{"compound": "Ge4SSe3", "system": "B substituting for Ge (site 3 of 4) in a sheet, 1 in 16", "method": "PBEsol", "remark": "doubtful", "net spin magnetic moment per cell [μ_B]": 0.500, "highest spin moment of any atom [μ_B]": 0.076}
{"compound": "In3GaTe2Se2", "space_group": "P3m1, no. 156", "system": "bismuth atom occupying a selenium lattice site (Bi_Se) (site 4 of 4), 1 in 12", "method": "PBEsol+D3(BJ)", "remark": "doubtful", "net spin magnetic moment per cell [μ_B]": 0.312, "highest spin moment of any atom [μ_B]": 0.033}
{"compound": "V3Au2", "space_group": "I4/mmm, no. 139", "system": "(110) face, 4.3 Å film", "method": "PBEsol", "surface formation energy [J/m²]": 1.87}
{"compound": "AuAg2In", "space_group": "P4/mmm, no. 123", "system": "neutral neon in an interstitial position (Ne_i), 32-atom cell", "method": "PBEsol", "density of states within about 0.4 eV of the Fermi energy [states/eV per atom]": 0.296}